Computed values

At the r2SCAN with HSE06 band edges level, oxygen at the arsenic position (O_As) in luzonite Ga0.75Al0.25As in P-43m, cubic (ordered alloy, under the most favorable growth conditions for the defect, Δμ_O = -5.28 eV and Δμ_As = -0.9 eV relative to the elemental phases) (remark: the defect may not keep this charge in a larger cell; not checked against measurements) shows an E_form at the VBM (q = -2) of 6.86 eV.

At the r2SCAN+rVV10 with HSE06 band edges level, interstitial B in 3R-MoS2 in R3m (in the growth that favours it most, with chemical potentials relative to the elements of -0.2 eV for B) (remark: a lower state may be missing; not checked against measurements) shows an E_form at the VBM (q = -2) of 5.62 eV and an E_form at the VBM (q = -3) of 7.13 eV.

At the r2SCAN with HSE06 band edges level, P on Mg's site in MgZn3Se4 in P-43m (an ordered alloy, in the growth that favours it most, with chemical potentials relative to the elements of 0 eV for P and -2.59 eV for Mg) (remark: not checked against measurements) shows an E_form at the VBM (q = +2) of 0.18 eV, an E_form at the VBM (q = +1) of 0.79 eV, an E_form at the VBM (q = 0) of 2.53 eV, an E_form at the VBM (q = -1) of 4.67 eV, an E_form at the VBM (q = -2) of 7.55 eV and a midgap formation energy of 2.11 eV.

According to r2SCAN with HSE06 band edges, niobium at the aluminum position (Nb_Al) in ordered In0.25Al0.75P in P-43m, cubic (ordered alloy, under the most favorable growth conditions for the defect, Δμ_Nb = -1.45 eV and Δμ_Al = -0.74 eV relative to the elemental phases) (remark: the defect may not keep this charge in a larger cell; not checked against measurements) has an E_form at the VBM (q = -2) of 8.04 eV.

According to r2SCAN with HSE06 band edges, manganese at the aluminum position (Mn_Al) in ordered AlSb0.125As0.875 in F-43m, cubic (ordered alloy, 16e site, 3As+1Sb neighbours, mean bond 2.49 Å, Mn at -0.43 eV and Al at -0.36 eV relative to their elemental phases, under the growth that favours the defect most) (remark: not checked against measurements) has an E_form at the VBM (q = 0) of 1.08 eV, an E_form at the VBM (q = -1) of 1.92 eV and a midgap formation energy of 1.08 eV.

According to r2SCAN with HSE06 band edges, nickel at the zirconium position (Ni_Zr) in Pb2ZrTiO6 in R3m, rhombohedral (under the most favourable growth conditions for the dopant, Δμ_Ni = -1.31 eV and Δμ_Zr = -9.04 eV relative to the elemental phases) (remark: not converged with the cell's size; not checked against measurements) has an E_form at the VBM (q = +4) of -0.12 eV and an E_form at the VBM (q = -3) of 6.65 eV.

At the r2SCAN+rVV10 with HSE06 band edges level, platinum at the magnesium position (Pt_Mg) in ordered Mg0.75Cd0.25Te in P-43m, cubic (ordered alloy, μ(Pt) = 0 eV, μ(Mg) = 0 eV, with μ = 0 for each pure element) (remark: not checked against measurements) shows an E_form at the VBM (q = +2) of 2.72 eV, an E_form at the VBM (q = +1) of 2.83 eV, an E_form at the VBM (q = 0) of 3.50 eV, an E_form at the VBM (q = -1) of 5.17 eV, an E_form at the VBM (q = -2) of 7.67 eV and a midgap formation energy of 3.50 eV.

At the r2SCAN with HSE06 band edges level, interstitial palladium (Pd_i) in ordered Mg0.5Zn0.5O in Pmc21, orthorhombic (ordered phase of the alloy, optimal growth conditions for incorporation, Pd chemical potential 0 eV relative to its elemental reference) (remark: a lower state may be missing; not checked against measurements) shows an E_form at the VBM (q = +1) of 2.05 eV, an E_form at the VBM (q = 0) of 4.07 eV and a midgap formation energy of 3.98 eV.

At the r2SCAN+rVV10 with HSE06 band edges level, Ta on Ge's site in Ge4Se3S in P-1 (an ordered alloy, on the 2i site with 1 S + 2 Se neighbours at a mean 2.53 Å, in the growth that favours it most, with chemical potentials relative to the elements of -2.44 eV for Ta and 0 eV for Ge) (remark: the defect may not keep this charge in a larger cell; not checked against measurements) shows an E_form at the VBM (q = -3) of 7.02 eV.